First-principles data

When an ordered monolayer of the thiol C11H24S (R-SH → RS* + ½ H2, R = undecyl) on adsorbate-free Cu(111) surface (surface density 4.55 molecules per nm², 1 in each cell) is calculated with BEEF-vdW on rev-vdW-DF2 geometries (remark: not checked against measurements), the work function of the unfunctionalized surface is 4.98 eV.